Calculated properties

Crystal	Symmetry	Method	Remark	Ni4Cu–Ni4Au mixing energy (Immm endmembers as reference) [meV per atom]
Ni8CuAu	C2/m, monoclinic	DFT-LDA	doubtful: it includes the strain energy of another functional's geometry	4.822